Computed values

With DFT-r2SCAN, we obtain for TaReSi (P-62m) a bulk modulus of 276 GPa.

With DFT-r2SCAN, we obtain for La2ScTiO6 (P21/c) a volume of 13 Å³/atom.